DFT results

Compound  Symmetry  Case  Theory  WF [eV]
CuFeSb  -  (11-20) film, about 8 Å thick, with Pd for the outermost Cu  PBEsol  4.55
trigonal RhPd$_2$In$_6$  P$\bar{3}$m1  (10$\bar{1}$0) facet, 7.8 Å thick layer  MS1  4.14
TaNb2W2Mo  Amm2  (010) surface, 6.8 Å film  r2SCAN  4.75
Pd8SbTe2  C2/m  (100) surface, 14.2 Å film  optPBE-vdW  4.69